compound & symmetry & theory & remark & formation energy [eV per atom] \\
\hline
BiAs2ScSe2Te4 & Pm & rev-vdW-DF2 & - & -0.36 \\
GeSiO$_4$ & C2 & r²SCAN & - & -2.39 \\
V4C2SnPb & P-6m2 & SCAN & doubtful: it includes the strain energy of another functional's geometry & -0.34 \\
Al$_3$B$_3$Sb$_4$As$_2$ & P3m1 & r²SCAN+rVV10 & doubtful: it includes the strain energy of another functional's geometry & 0.17 \\
Li2WS4 & I-42m & DFT-LDA & doubtful: it includes the strain energy of another functional's geometry & -0.88 \\
Sc3Au2In & P4/mmm & HSE & doubtful: it includes the strain energy of another functional's geometry & -0.73 \\
NaRuO$_3$ & R-3c & GGA-PBEsol & not the ground state; doubtful & -1.25 \\
In$_6$NP$_4$As & P3m1 & DFT-LDA & doubtful: it includes the strain energy of another functional's geometry & -0.10 \\